| Formula | Symmetry | System | Functional | Remark | Result |
|---|---|---|---|---|---|
| ruthenium monoaluminide | Pm-3m, #221 | (3 3 -1) surface plane, unreconstructed, vicinal to (110), most stable step-edge termination (PBEsol, mid-range chemical potentials), lowest-coordinated atom 7-fold Al, excess of 0.5 Al atoms per period relative to bulk plus terraces | RPBE on rescaled PBEsol geometries | not checked against measurements | surface energy σ (chemical potentials midway between the pure elements' limits) 2.08 J/m^2 |
| elemental silicon | - | pair made of Fe at an interstitial site and an In substitutional, charge +1, spin 2, about Cs symmetry, nucleus: In with 4 Si at 2.50 to 2.65 Å and 1 Fe at 2.77 Å, part of the defect, 2.77 Å from the atom with the most spin | PBEsol on HSE06 geometries | another electronic state than HSE06's; not a gapped ground state in this method; the isotropic part lacks core polarization | ¹¹⁵In isotropic hyperfine constant -2.42 MHz; ¹¹⁵In anisotropic HF coupling A_aniso (A∥ = A_iso + 2A_aniso) 14.8 MHz |
| pristine Cu(111) | - | H2 adsorbed on a full inhibitor layer of ethanol (bound by EtOH → C2H5O* + ½ H2; 4.7 per nm²), 1.48 nm² periodic slab model | RPBE//r2SCAN+rVV10 | r2SCAN+rVV10 missed its lab check on layers' densities and losses | molecular ΔE_ads (negative for binding) 0.01 eV |
| O2* → 2 O* on C2H5-precovered Ru(0001) (2.9 C2H5/nm²) | - | periodic surface cell of 1.02 square nanometres | rev-vdW-DF2 | this method missed its lab check on clean surfaces' barriers; an adsorbed state may be short-lived; it may split as it lands; the layer rearranges into a higher form than its reference, and a lower one may exist; the search may have missed a lower arrangement of the layer; no saddle, as the path falls straight to the products | E_max(proposed path) − E(adsorbed reactant) 0.23 eV |